Computed values

Sc7AlN8 (space group C2/m)
functional: GGA-PBEsol
unit-cell edge length a: 13.66 angstrom
b-axis length: 3.127 angstrom
lattice parameter c: 10.36 angstrom

CoNiGeSi (0 1 0) surface (space group No. 31), 10.5 Å film
functional: GGA-PBE
E<sub>vac</sub> − E<sub>F</sub>: 4.70 eV

Ru<sub>2</sub>Al<sub>3</sub>, slab model of the (001) surface, about 7 Å thick, with Cu for the outermost Al
functional: GGA-PBEsol
mean density of states in a window of roughly ±0.2 eV centred on E<sub>F</sub>: 1.082 states/eV per atom

Pt3CuAl4 (space group R3), Li substituting for Cu, 1 in 4
functional: PET-MAD-S 1.6 (machine-learned potential)
substitutional energy: -0.31 eV